Compound	Symmetry	System	Functional	Remark	Result
cyclo[C(C(CH₂)(CH₃))CHCHC(CH₃)(O)CHCH]* + O* → cyclo[C(C(CH)(CH₃))CHCHC(CH₃)(O)CHCH]* + OH* on Ru(101̄1)	-	-	harmonic transition-state theory on RPBE//rev-vdW-DF2	-	log10 of the backward rate constant in s⁻¹ (300 °C, per site at unit coverages) 4.0
gaseous Ni(dmae)2⁺	-	doublet, cation of: bis(2-dimethylaminoethoxo)nickel	ωB97X-D3(BJ)	-	Ni-O distance (center to ligand) 1.746 Å; Ni-N distance (center to ligand) 1.940 Å; N-Ni-N angle 179 degrees; smallest N-Ni-O angle 89 degrees; largest N-Ni-O angle 91 degrees; O-Ni-O angle 173 degrees
SiMe2(NMe2)2 adsorbed on bare InP(110)	-	molecular adsorbate, areal density 0.68 nm⁻²	r2SCAN+rVV10	-	net Bader charge on the adsorbate 0.06 e; vacuum level shift on adsorption -0.88 eV
gaseous PCl2(NiPr2)	-	name: dichloro(diisopropylamino)phosphine	binary-encounter-Bethe (BEB) theory on G0W0 levels//ωB97X-D3(BJ)	not checked against measurements	total electron-impact ionization cross section at 70 eV 30.0 Å²; total electron-impact ionization cross section at 100 eV 28.9 Å²; total electron-impact ionization cross section at 200 eV 22.5 Å²; total electron-impact ionization cross section at 500 eV 13.0 Å²; total electron-impact ionization cross section at 1000 eV 7.81 Å²
bare 4H-SiC(11-20)	-	Cl atom (bonded to Hf; Cl-Hf 2.33 Å) of intact adsorbed HfCl4, coverage 0.93 per nm²	HSE06 ΔSCF on r2SCAN+rVV10 geometries	its lab check passed, but had no case like this	core-level Cl 2p3/2 binding energy (from the vacuum level of the adsorbate-free surface, calibrated to one measured line) 204.55 eV
wurtzite zinc(II) oxide	-	Cu-Li pair (Cu_Zn–Liᵢ), charge 0, Cs symmetry, local vibrational mode: the 2nd highest of 7	r²SCAN	-	share of the mode's kinetic energy (on the defect's Li) 0.65; share of the mode's kinetic energy (on an O 1.85 Å from the defect's Li, the higher in share of 2 such) 0.14; share of the mode's kinetic energy (on an O 1.85 Å from the defect's Li, the lower in share of 2 such) 0.14; angle of the motion from the c axis (for the defect's Li) 88 degrees
hydroxylated monoclinic-phase HfO₂ (1̄11), OH site density 2.3 per nm² terminal plus 2.3 per nm² bridging	-	reaction O-H* + W(NtBu)2(NMe2)2 → O-W(NtBu)2(NMe2)* + HNMe2 (first ligand exchange), lateral cell area of 1.31 nm²	RPBE//r2SCAN+rVV10	r2SCAN+rVV10 missed its lab check on barriers; a lower path may exist	activation barrier (from the adsorbed state) 0.08 eV; transition-state energy (relative to the separated reactants) 2.17 eV; reverse barrier (from the adsorbed products) 0.05 eV
cubic STO	#221	Na-on-Ti substitution, chemical potentials referenced to the elemental phases	HSE	a hybrid suits this metal reservoir poorly; not checked against measurements	formation energy with Fermi level at valence band top (charge +1) 9.53 eV